As measured, FeSi0.5Ge0.5 (alloy, cubic FeSi type, P213) has a saturation moment per atom of 0.1 μB (polycrystal, 5 K, spontaneous moment, SQUID magnetometry). Within DFT (PBE), Fe₂GeSi [No. 187] is found to have a magnetization M of 0.57 μ_B/atom.

Within DFT (PBE), CoCu [No. 65] (10 GPa) is found to have a magnetization M of 0.79 μ_B/atom.

Within r2SCAN meta-GGA, Hf₂NbTiO₈ [No. 111] is found to have a magnetization M of 0.08 μ_B/atom.

Fe₄Pt [No. 139] was studied in DFT (PBEsol), where its magnetization M equals 2.25 μ_B/atom.

Within r²SCAN+rVV10, ScMnCo [Amm2] (-1% biaxial strain in the (100) plane) is found to have a magnetization M of 0.99 μ_B/atom.

Within DFT-LDA, yttrium nickelate [No. 161] (at the lattice parameters of BiNiO₃) is found to have a magnetization M of 0.12 μ_B/atom.

Within r2SCAN meta-GGA, CoNiZn₂O₄ [No. 12] is found to have a magnetization M of 0.00 μ_B/atom.

HfNi₅ [No. 216] was studied in LAK (remark: doubtful), where its magnetization M equals 0.29 μ_B/atom.